We ran PBEsol on CaCoSn (space group P4/nmm) and found that its bulk modulus is 57 GPa.
When BaSrSi (space group F-43m) is calculated with PBEsol, the bulk modulus is 26 GPa.
We ran PBEsol on Ta₄Nb₃ (space group R-3m) and found that its bulk modulus is 197 GPa.
We ran HSE06 on LaNiP (space group I4₁md) and found that its bulk modulus is 114 GPa.
When Ga₃Al₃Te₂SeS₃ (space group P31m) is calculated with LDA, the bulk modulus is 30 GPa.
We ran PBEsol on Cu₂HgSnSSe₃ (space group Cm) and found that its bulk modulus is 65 GPa.
We ran PBEsol on KAlC2O6 (space group R-3) and found that its bulk modulus is 65 GPa.
We ran PET-OMAD-S (machine-learned potential) on Sr4S3Se (space group Pm-3m) and found that its bulk modulus is 48 GPa.
We ran PET-OMat-S (machine-learned potential) on ordered In₀.₂₅Ga₀.₇₅P₀.₇₅Sb₀.₂₅ (space group P3m1) and found that its bulk modulus is 58 GPa.
We ran PET-MAD-S 1.6 (machine-learned potential) on CsKPdH2 (space group I4mm) and found that its bulk modulus is 16 GPa.
When BeZnS2 (space group P-4m2) is calculated with PBEsol, the bulk modulus is 88 GPa.
We ran PBEsol on La₂PtPd (space group Fm-3m) and found that its bulk modulus is 88 GPa.